DFT results

BEEF-vdW on rev-vdW-DF2 geometries predicts that an ordered monolayer of the carboxylic acid C12H25NO2 (R-COOH → RCOO* + H*, R = 11-aminoundecyl, H* on a surface anion) on bare monoclinic ZrO2(-111) (2.25 molecules per nm², 1 per cell) (remark: this kind of calculation missed its lab check; such changes were mostly too negative) has a ΔWF upon coating (vacuum-level offset, band bending not included) of -0.61 eV.

HSE06 on r2SCAN geometries predicts that interstitial copper at the 30° Shockley partial with an aluminum core in aluminum antimonide (F-43m) (Burgers vector 1/6⟨112⟩, line along ⟨110⟩, glide plane (111), core structure: glide set, with its core atoms paired along the line, one defect per 17.5 Å of line) (remark: not checked against measurements) has a most stable charge state at the dislocation core with the Fermi level at mid-gap of 1 e, a thermodynamically stable defect charge state in bulk, midgap Fermi level of 1 e and a charge transition level ε(+1/-1) in the bulk, relative to the VBM of 1.24 eV.

r2SCAN on r2SCAN+rVV10 geometries predicts that a C atom (in C7H9Ru; bonded to 3 C and Ru) of the adsorbed product of the step Ru(EtCp)2 → Ru(EtCp)* + EtCp* on pristine ruthenium (0001) substrate (coverage 0.99 × 10¹⁴ cm⁻²) (remark: the product may have lower forms) has a ground-state QTAIM charge of C of -0.08 e, a net Bader charge of the core-ionized carbon atom, core-hole charge included of -1.19 e and an adsorbate Bader electron gain in the core-hole state (overstates charge transfer) of 0.87.

DFT-r2SCAN gives a B_i center in ScAl (Pm-3m) (most favorable B site, 2 Al + 4 Sc coordination, μ_B = μ(α-rhombohedral B)) (remark: not checked against measurements) a solution energy without ZPE correction of 0.96 eV.